First-principles data

Mg3Pt in P6_3cm (r2SCAN structure) was studied in HSE06 + Boltzmann transport with a constant relaxation time (remark: the same calculation in r2SCAN missed its lab check on Hall coefficients for a constant mean free path; may not be converged), where its 295 K ordinary Hall coeff. (low field, B along a, − for electrons, + for holes) equals 3.31 ×10⁻¹⁰ m³/C, its ordinary weak-field Hall coefficient at 295 K with the field along the c axis (negative for electron-like carriers) equals 0.366 ×10⁻¹⁰ m³/C and its ordinary ⟨RH⟩ (295 K, B → 0, orientation average) equals 2.33 ×10⁻¹⁰ m³/C.